* α-cristobalite SiO2(101) slab with 4.9 single Si–OH groups per square nanometer of surface, reaction O-Ta(NMe2)4* + N2H4 → O-Ta(NMe2)3(NHNH2)* + HNMe2 (co-reactant's ligand exchange; following O-H* + Ta(NMe2)5 → O-Ta(NMe2)4* + HNMe2; the grafted Ta is bonded to one O of the surface), 1.63 nm² cell: r²SCAN+rVV10 (remark: the saddle covers only a later part of the step; charges from the smooth valence density) Bader charge of the reacting O atom at the transition state -1.52 e, Bader charge of the reacting Ta atom at the transition state 2.68 e